| crystal | symmetry | system | method | result |
|---|---|---|---|---|
| InSe | C2/m | -4.5% uniaxial strain along [001] | HSE06+D3 | longest Se bond length in the first coordination shell 2.671 Å; average Poisson strain 0.701 % |
| ZrIr2SSe5 | Cm | at 3 GPa | r2SCAN+rVV10 | longest Se bond length in the first coordination shell 2.666 Å; volume change -6.379 % |
| Hg2Te2Se3S | Cm | -1.5% biaxial strain in the (001) plane | r2SCAN+D3(BJ) | longest Se bond length in the first coordination shell 2.790 Å; ε⊥ (normal to the (001) plane) 0.784 % |
| AsSeCl | C2/m | at 3 GPa | rVV10 | longest Se bond length in the first coordination shell 2.587 Å; volume change -7.778 % |
| PbCd3Se3Te | Pmm2 | +3% biaxial strain in the (010) plane | r2SCAN meta-GGA | longest Se bond length in the first coordination shell 2.987 Å; ε⊥ (normal to the (010) plane) -3.466 % |
| ZnTlAlSe3Te | P1 | - | HSE06 hybrid DFT | longest Se bond length in the first coordination shell 2.690 Å |
| Pb6SSe5 | C2/m | +1% biaxial strain in the (100) plane | HSE06 hybrid DFT | longest Se bond length in the first coordination shell 3.142 Å; ε⊥ (normal to the (100) plane) -1.015 % |
| Ge2TeSe4S2 | C2 | -1% uniaxial strain along [010] | r2SCAN+rVV10 | longest Se bond length in the first coordination shell 2.772 Å; average Poisson strain 0.325 % |